Relaxed structures from a DFT study of interstitial Pd at the Lomer edge dislocation in Ge (Fd-3m)

They can include metastable forms and reference structures, such as a clean host or a free molecule. Learned potentials proposed many of the starting structures, and made any amorphous part.

The defect in the dipole's cell (Ge560Pd), relaxed in r2SCAN:
561
Lattice="19.962 -20.1924 -2.0262 19.9653 20.1924 1.9898 0 0 16.0607" pbc="T T T"
Ge 27.931 -0.657 -0.088
Ge 20.048 -18.03 -0.019
Ge 22.152 -16.585 -0.022
Ge 18.17 -16.544 -0.018
Ge 20.488 -12.265 -0.02
Ge 24.5 -12.265 -0.025
Ge 16.584 -12.208 -0.016
Ge 12.654 -12.088 -0.014
Ge 10.642 -10.762 -0.011
Ge 14.657 -10.764 -0.015
Ge 18.556 -10.789 -0.017
Ge 22.498 -10.814 -0.023
Ge 26.57 -10.842 -0.026
Ge 8.65 -6.77 -0.009
Ge 12.643 -6.769 -0.013
Ge 16.52 -6.604 -0.016
Ge 20.397 -6.485 -0.021
Ge 24.446 -6.442 -0.03
Ge 28.586 -6.32 -0.019
Ge 32.697 -6.331 -0.018
Ge 10.645 -5.471 -0.011
Ge 6.786 -5.262 -0.009
Ge 14.507 -5.261 -0.013
Ge 18.355 -5.049 -0.019
Ge 22.346 -5.032 -0.012
Ge 26.438 -4.962 -0.012
Ge 34.842 -4.958 -0.029
Ge 30.661 -4.811 -0.006
Ge 9.394 -1.309 -0.011
Ge 11.884 -1.307 -0.011
Ge 5.638 -0.817 -0.005
Ge 15.631 -0.812 -0.016
Ge 1.61 -0.74 -0.003
Ge 19.65 -0.73 -0.018
Ge 37.501 -0.686 -0.035
Ge 23.581 -0.606 0.011
Ge 33.401 -0.546 -0.026
Ge 19.685 -19.439 1.989
Ge 22.333 -15.151 1.986
Ge 18.353 -15.127 1.989
Ge 20.392 -13.693 1.987
Ge 24.423 -13.732 1.983
Ge 16.513 -13.58 1.992
Ge 10.645 -9.426 1.997
Ge 14.66 -9.423 1.993
Ge 18.558 -9.394 1.99
Ge 22.502 -9.359 1.983
Ge 26.574 -9.338 1.982
Ge 30.618 -9.339 1.985
Ge 8.633 -8.1 1.999
Ge 12.656 -8.1 1.995
Ge 16.584 -7.976 1.992
Ge 20.487 -7.913 1.988
Ge 24.506 -7.91 1.98
Ge 28.597 -7.833 1.987
Ge 10.643 -4.17 1.997
Ge 6.87 -3.901 1.999
Ge 14.417 -3.9 1.995
Ge 18.165 -3.633 1.989
Ge 22.146 -3.588 1.987
Ge 26.259 -3.482 1.975
Ge 34.961 -3.491 1.976
Ge 30.626 -3.246 1.981
Ge 8.871 -2.595 1.997
Ge 12.414 -2.595 1.996
Ge 5.194 -2.214 2.002
Ge 16.09 -2.211 1.99
Ge 20.037 -2.142 1.986
Ge 24.046 -2.084 1.971
Ge 37.156 -2.105 1.971
Ge 28.247 -1.989 1.981
Ge 32.989 -1.969 1.976
Ge 8.272 1.976 2
Ge 13.005 1.979 1.995
Ge 4.105 2.118 2.004
Ge 17.171 2.125 1.992
Ge 21.157 2.207 2.013
Ge 25.158 2.213 1.969
Ge 36.063 2.227 1.974
Ge 28.825 2.591 1.977
Ge 32.377 2.594 1.972
Ge 10.638 3.247 1.998
Ge 6.301 3.502 2
Ge 14.974 3.504 1.995
Ge 19.066 3.639 2.003
Ge 23.074 3.645 1.983
Ge 26.827 3.906 1.976
Ge 34.378 3.905 1.975
Ge 30.6 4.166 1.974
Ge 8.62 7.833 1.999
Ge 12.672 7.832 1.997
Ge 16.75 7.932 1.995
Ge 20.76 7.936 1.994
Ge 24.667 7.987 1.984
Ge 28.596 8.106 1.981
Ge 10.648 9.338 1.999
Ge 14.684 9.35 1.997
Ge 18.752 9.382 1.994
Ge 22.695 9.406 1.986
Ge 26.593 9.43 1.983
Ge 24.742 13.586 1.983
Ge 16.847 13.739 1.995
Ge 20.87 13.704 1.989
Ge 22.907 15.139 1.986
Ge 18.933 15.163 1.99
Ge 20.047 -18.03 3.996
Ge 22.152 -16.585 3.993
Ge 18.169 -16.545 3.996
Ge 20.488 -12.264 3.995
Ge 24.499 -12.264 3.99
Ge 16.583 -12.209 4
Ge 12.654 -12.09 4.002
Ge 10.643 -10.764 4.004
Ge 14.657 -10.765 4
Ge 18.555 -10.789 3.998
Ge 22.497 -10.812 3.991
Ge 26.568 -10.841 3.989
Ge 8.648 -6.77 4.006
Ge 12.641 -6.769 4.002
Ge 16.515 -6.605 4
Ge 20.39 -6.485 3.995
Ge 24.423 -6.444 3.989
Ge 28.556 -6.299 3.985
Ge 32.666 -6.307 3.986
Ge 10.643 -5.471 4.004
Ge 6.784 -5.261 4.007
Ge 14.504 -5.261 4.002
Ge 18.35 -5.051 3.997
Ge 22.33 -5.026 3.993
Ge 34.822 -4.952 3.983
Ge 26.39 -4.944 3.987
Ge 30.614 -4.777 3.988
Ge 9.397 -1.307 4.005
Ge 11.888 -1.307 4.004
Ge 5.637 -0.817 4.01
Ge 15.646 -0.814 3.998
Ge 1.607 -0.741 4.012
Ge 19.678 -0.737 3.997
Ge 23.716 -0.683 3.991
Ge 37.496 -0.687 3.979
Ge 27.829 -0.558 3.982
Ge 33.391 -0.551 3.983
Ge 7.864 0.56 4.008
Ge 13.418 0.562 4.001
Ge 3.761 0.699 4.012
Ge 17.521 0.704 3.997
Ge 21.555 0.765 3.992
Ge 25.6 0.824 3.986
Ge 35.619 0.828 3.98
Ge 29.36 1.31 3.987
Ge 31.853 1.313 3.984
Ge 10.641 4.782 4.005
Ge 6.434 4.964 4.008
Ge 14.849 4.966 4.003
Ge 18.903 5.06 4.007
Ge 22.899 5.064 3.992
Ge 26.744 5.266 3.987
Ge 34.467 5.267 3.982
Ge 30.606 5.47 3.982
Ge 8.591 6.314 4.006
Ge 12.692 6.314 4.005
Ge 16.816 6.471 4.006
Ge 20.857 6.5 3.996
Ge 24.735 6.614 3.991
Ge 28.61 6.771 3.987
Ge 32.601 6.772 3.982
Ge 14.695 10.848 4.007
Ge 18.76 10.83 4.002
Ge 22.699 10.8 3.993
Ge 26.595 10.769 3.991
Ge 24.672 12.217 3.991
Ge 16.76 12.277 4.004
Ge 20.771 12.278 3.996
Ge 12.687 12.355 4.014
Ge 19.108 16.598 3.997
Ge 23.087 16.557 3.994
Ge 21.211 18.043 3.994
Ge 19.685 -19.439 6.004
Ge 22.332 -15.151 6.001
Ge 18.354 -15.126 6.004
Ge 20.392 -13.692 6.002
Ge 24.422 -13.732 5.998
Ge 16.513 -13.58 6.008
Ge 10.644 -9.426 6.011
Ge 14.658 -9.424 6.008
Ge 18.556 -9.394 6.006
Ge 22.497 -9.361 6
Ge 26.568 -9.336 5.996
Ge 30.607 -9.328 5.993
Ge 8.632 -8.1 6.013
Ge 12.655 -8.1 6.01
Ge 16.582 -7.977 6.007
Ge 20.484 -7.913 6.003
Ge 24.498 -7.911 5.998
Ge 28.579 -7.817 5.994
Ge 10.643 -4.17 6.012
Ge 6.87 -3.9 6.014
Ge 14.418 -3.9 6.01
Ge 18.167 -3.633 6.004
Ge 22.15 -3.592 6.001
Ge 26.263 -3.485 5.997
Ge 34.954 -3.49 5.99
Ge 30.612 -3.238 5.993
Ge 8.871 -2.594 6.012
Ge 12.415 -2.596 6.011
Ge 5.193 -2.215 6.017
Ge 16.093 -2.212 6.006
Ge 20.044 -2.146 6.004
Ge 24.06 -2.098 6.001
Ge 37.151 -2.106 5.986
Ge 28.238 -1.968 5.997
Ge 32.981 -1.968 5.99
Ge 8.273 1.976 6.015
Ge 13.011 1.977 6.008
Ge 4.105 2.118 6.019
Ge 17.179 2.121 6.004
Ge 21.198 2.168 6.001
Ge 25.153 2.222 5.999
Ge 36.061 2.225 5.988
Ge 28.834 2.6 5.994
Ge 32.379 2.599 5.993
Ge 10.64 3.245 6.012
Ge 6.301 3.501 6.015
Ge 14.981 3.502 6.008
Ge 19.091 3.614 6.004
Ge 23.08 3.648 6.001
Ge 26.831 3.905 5.996
Ge 34.38 3.907 5.992
Ge 30.606 4.174 5.994
Ge 8.619 7.833 6.014
Ge 12.671 7.831 6.014
Ge 16.748 7.936 6.009
Ge 20.769 7.927 6.003
Ge 24.669 7.985 5.998
Ge 28.597 8.101 5.996
Ge 10.647 9.336 6.017
Ge 14.683 9.351 6.013
Ge 18.757 9.376 6.006
Ge 22.697 9.405 6
Ge 26.595 9.428 5.997
Ge 24.739 13.588 5.998
Ge 16.833 13.747 6.008
Ge 20.864 13.706 6.003
Ge 22.902 15.14 6.001
Ge 18.924 15.164 6.004
Ge 20.048 -18.03 8.011
Ge 22.152 -16.585 8.008
Ge 18.17 -16.544 8.011
Ge 20.487 -12.264 8.011
Ge 24.499 -12.264 8.005
Ge 16.583 -12.208 8.016
Ge 12.654 -12.088 8.019
Ge 10.642 -10.762 8.019
Ge 14.657 -10.763 8.017
Ge 18.556 -10.789 8.014
Ge 22.497 -10.813 8.008
Ge 26.568 -10.842 8.003
Ge 8.648 -6.77 8.021
Ge 12.64 -6.769 8.017
Ge 16.516 -6.605 8.015
Ge 20.39 -6.485 8.01
Ge 24.424 -6.445 8.007
Ge 28.556 -6.299 8.004
Ge 32.667 -6.308 7.998
Ge 10.643 -5.471 8.019
Ge 6.784 -5.262 8.021
Ge 14.504 -5.261 8.017
Ge 18.35 -5.051 8.013
Ge 22.33 -5.026 8.01
Ge 34.823 -4.954 7.996
Ge 26.391 -4.944 8.008
Ge 30.615 -4.778 7.998
Ge 9.397 -1.307 8.02
Ge 11.888 -1.307 8.019
Ge 5.637 -0.817 8.025
Ge 15.646 -0.814 8.014
Ge 1.607 -0.741 8.027
Ge 19.678 -0.737 8.012
Ge 23.716 -0.683 8.012
Ge 37.496 -0.687 7.993
Ge 27.831 -0.559 8.012
Ge 33.391 -0.551 7.997
Ge 7.864 0.56 8.023
Ge 13.418 0.562 8.016
Ge 3.761 0.699 8.027
Ge 17.521 0.704 8.012
Ge 21.555 0.766 8.01
Ge 25.6 0.823 8.012
Ge 35.619 0.828 7.995
Ge 29.361 1.31 8.001
Ge 31.853 1.313 8.003
Ge 10.641 4.781 8.019
Ge 6.433 4.964 8.023
Ge 14.851 4.964 8.015
Ge 18.905 5.058 8.001
Ge 22.9 5.064 8.01
Ge 26.745 5.266 8.005
Ge 34.468 5.267 8.001
Ge 30.606 5.47 8.006
Ge 8.59 6.313 8.02
Ge 12.694 6.31 8.017
Ge 16.818 6.467 8.009
Ge 20.859 6.499 8.01
Ge 24.735 6.614 8.005
Ge 28.611 6.771 8.005
Ge 32.602 6.772 8.001
Ge 18.756 10.831 8.011
Ge 22.697 10.8 8.006
Ge 26.594 10.769 8.004
Ge 14.686 10.855 8.017
Ge 24.67 12.217 8.005
Ge 16.755 12.279 8.013
Ge 20.768 12.279 8.009
Ge 12.674 12.369 8.018
Ge 19.105 16.598 8.012
Ge 23.086 16.557 8.009
Ge 21.209 18.043 8.009
Ge 19.688 -19.438 10.018
Ge 22.332 -15.151 10.016
Ge 18.352 -15.127 10.02
Ge 20.391 -13.693 10.017
Ge 24.422 -13.732 10.013
Ge 16.513 -13.579 10.023
Ge 10.645 -9.425 10.027
Ge 14.66 -9.422 10.024
Ge 18.558 -9.393 10.022
Ge 22.502 -9.359 10.017
Ge 26.575 -9.338 10.01
Ge 30.62 -9.34 10.002
Ge 8.632 -8.101 10.029
Ge 12.656 -8.1 10.025
Ge 16.585 -7.975 10.023
Ge 20.487 -7.913 10.018
Ge 24.506 -7.91 10.015
Ge 28.598 -7.833 10.001
Ge 10.643 -4.17 10.027
Ge 6.87 -3.901 10.028
Ge 14.417 -3.9 10.025
Ge 18.165 -3.632 10.02
Ge 22.147 -3.588 10.015
Ge 26.26 -3.482 10.019
Ge 34.962 -3.492 10.004
Ge 30.627 -3.248 10.005
Ge 8.87 -2.595 10.026
Ge 12.414 -2.595 10.027
Ge 5.194 -2.215 10.032
Ge 16.09 -2.211 10.023
Ge 20.038 -2.142 10.022
Ge 24.047 -2.083 10.033
Ge 37.156 -2.106 10
Ge 28.251 -1.991 10.012
Ge 32.989 -1.97 10.004
Ge 8.272 1.976 10.03
Ge 13.005 1.978 10.022
Ge 4.105 2.118 10.034
Ge 17.172 2.124 10.018
Ge 21.158 2.207 9.99
Ge 25.159 2.214 10.027
Ge 36.063 2.227 10.002
Ge 28.825 2.59 10.011
Ge 32.377 2.594 10.015
Ge 10.638 3.246 10.026
Ge 6.301 3.501 10.03
Ge 14.975 3.503 10.023
Ge 19.067 3.638 10.006
Ge 23.074 3.645 10.02
Ge 26.828 3.906 10.016
Ge 34.378 3.905 10.009
Ge 30.6 4.165 10.014
Ge 8.619 7.832 10.027
Ge 12.672 7.83 10.022
Ge 16.751 7.929 10.017
Ge 20.761 7.935 10.01
Ge 24.668 7.987 10.011
Ge 28.596 8.106 10.01
Ge 10.647 9.336 10.022
Ge 14.685 9.346 10.019
Ge 18.752 9.38 10.016
Ge 22.695 9.406 10.012
Ge 26.593 9.43 10.011
Ge 24.739 13.587 10.012
Ge 16.834 13.744 10.021
Ge 20.864 13.705 10.018
Ge 22.903 15.139 10.016
Ge 18.924 15.164 10.019
Ge 20.047 -18.03 12.026
Ge 22.151 -16.585 12.023
Ge 18.168 -16.545 12.027
Ge 20.488 -12.265 12.026
Ge 24.5 -12.265 12.021
Ge 16.584 -12.208 12.03
Ge 12.654 -12.088 12.032
Ge 10.642 -10.761 12.034
Ge 14.657 -10.763 12.031
Ge 18.556 -10.789 12.029
Ge 22.498 -10.814 12.022
Ge 26.57 -10.842 12.018
Ge 8.65 -6.77 12.036
Ge 12.643 -6.769 12.033
Ge 16.52 -6.603 12.031
Ge 20.398 -6.485 12.026
Ge 24.447 -6.442 12.025
Ge 28.588 -6.323 12.007
Ge 32.699 -6.333 12.001
Ge 10.645 -5.471 12.034
Ge 6.786 -5.262 12.036
Ge 14.507 -5.261 12.032
Ge 18.355 -5.048 12.029
Ge 22.346 -5.032 12.014
Ge 26.441 -4.964 12.007
Ge 34.842 -4.959 12.009
Ge 30.663 -4.813 11.992
Ge 9.394 -1.309 12.035
Ge 11.883 -1.308 12.034
Ge 5.638 -0.817 12.04
Ge 15.631 -0.812 12.028
Ge 1.61 -0.741 12.041
Ge 19.65 -0.731 12.026
Ge 37.501 -0.687 12.007
Ge 23.58 -0.604 11.992
Ge 33.402 -0.546 12.006
Ge 7.864 0.56 12.038
Ge 13.408 0.564 12.03
Ge 3.763 0.7 12.042
Ge 17.5 0.707 12.028
Ge 21.47 0.831 11.997
Ge 35.625 0.83 12.008
Ge 29.345 1.304 12.024
Ge 31.844 1.306 12.023
Ge 10.64 4.782 12.034
Ge 6.433 4.964 12.038
Ge 14.847 4.966 12.03
Ge 18.901 5.059 12.022
Ge 22.877 5.085 12.012
Ge 26.741 5.273 12.02
Ge 34.467 5.268 12.015
Ge 30.602 5.473 12.018
Ge 8.59 6.314 12.035
Ge 12.69 6.314 12.032
Ge 16.814 6.469 12.028
Ge 20.844 6.515 12.018
Ge 24.729 6.618 12.019
Ge 28.607 6.776 12.018
Ge 32.6 6.772 12.016
Ge 14.697 10.844 12.025
Ge 18.76 10.828 12.026
Ge 22.698 10.799 12.021
Ge 26.594 10.769 12.02
Ge 24.671 12.216 12.02
Ge 16.761 12.275 12.027
Ge 20.77 12.277 12.024
Ge 12.689 12.353 12.022
Ge 19.108 16.597 12.027
Ge 23.087 16.556 12.024
Ge 21.211 18.043 12.024
Ge 27.938 -0.662 12.08
Ge 25.537 0.823 12.079
Ge 19.688 -19.438 14.034
Ge 22.333 -15.151 14.031
Ge 18.352 -15.128 14.035
Ge 20.391 -13.693 14.032
Ge 24.423 -13.732 14.028
Ge 16.513 -13.579 14.038
Ge 10.645 -9.425 14.042
Ge 14.66 -9.422 14.038
Ge 18.559 -9.393 14.036
Ge 22.502 -9.362 14.03
Ge 26.576 -9.338 14.026
Ge 30.618 -9.336 14.024
Ge 8.632 -8.1 14.044
Ge 12.656 -8.1 14.04
Ge 16.585 -7.976 14.038
Ge 20.489 -7.913 14.034
Ge 24.506 -7.914 14.028
Ge 28.595 -7.828 14.025
Ge 10.644 -4.17 14.042
Ge 6.873 -3.902 14.044
Ge 14.416 -3.9 14.04
Ge 18.164 -3.627 14.035
Ge 22.142 -3.62 14.031
Ge 26.535 -3.553 14.027
Ge 35.018 -3.505 14.02
Ge 30.852 -3.34 14.023
Ge 8.872 -2.596 14.042
Ge 12.414 -2.595 14.042
Ge 5.199 -2.215 14.047
Ge 16.086 -2.207 14.037
Ge 20.041 -2.137 14.034
Ge 28.591 -2.134 14.031
Ge 37.185 -2.107 14.016
Ge 33.083 -1.97 14.02
Ge 23.867 -1.94 14.032
Pd 26.173 -1.066 14.011
Ge 8.271 1.976 14.046
Ge 13.001 1.979 14.039
Ge 4.105 2.118 14.05
Ge 17.162 2.127 14.035
Ge 21.152 2.205 14.032
Ge 36.059 2.226 14.018
Ge 25.075 2.281 14.03
Ge 28.809 2.596 14.024
Ge 32.371 2.602 14.024
Ge 10.636 3.247 14.042
Ge 6.301 3.502 14.045
Ge 14.968 3.506 14.039
Ge 19.061 3.636 14.035
Ge 23.024 3.7 14.032
Ge 26.808 3.911 14.026
Ge 34.375 3.906 14.022
Ge 30.589 4.167 14.024
Ge 8.62 7.832 14.043
Ge 12.671 7.831 14.04
Ge 16.75 7.931 14.037
Ge 20.761 7.932 14.032
Ge 24.665 7.986 14.028
Ge 28.596 8.107 14.026
Ge 10.648 9.338 14.041
Ge 14.684 9.35 14.038
Ge 18.753 9.379 14.035
Ge 22.694 9.406 14.03
Ge 26.592 9.429 14.028
Ge 24.741 13.586 14.027
Ge 16.847 13.739 14.035
Ge 20.87 13.703 14.032
Ge 22.907 15.139 14.031
Ge 18.933 15.163 14.034
Ge 13.408 0.564 16.047
Ge 17.499 0.708 16.042
Ge 25.539 0.819 15.979
Ge 35.624 0.829 16.027
Ge 29.344 1.305 16.024
Ge 31.844 1.307 16.025
Ge 14.847 4.967 16.048
Ge 18.9 5.06 16.047
Ge 26.74 5.273 16.033
Ge 34.467 5.268 16.029
Ge 30.602 5.473 16.03
Ge 12.691 6.315 16.049
Ge 16.814 6.47 16.047
Ge 20.843 6.515 16.048
Ge 24.729 6.618 16.037
Ge 28.607 6.776 16.034
Ge 32.6 6.772 16.029
Ge 14.694 10.849 16.047
Ge 18.76 10.828 16.044
Ge 22.698 10.799 16.038
Ge 26.595 10.769 16.035
Ge 24.671 12.217 16.036
Ge 16.761 12.277 16.045
Ge 20.77 12.278 16.041
Ge 12.686 12.36 16.049
Ge 19.129 16.595 16.042
Ge 23.095 16.556 16.039
Ge 21.222 18.043 16.039
Ge 7.864 0.56 16.053
Ge 3.763 0.7 16.057
Ge 21.471 0.831 16.067
Ge 10.64 4.782 16.05
Ge 6.434 4.964 16.053
Ge 22.876 5.086 16.051
Ge 8.591 6.314 16.051
